Calculated properties

1. tetragonal V4Fe3Co (space group P4/mmm): r²SCAN nearest neighbours (V–Fe) 2.50 Å, nearest neighbours (V–Co) 2.51 Å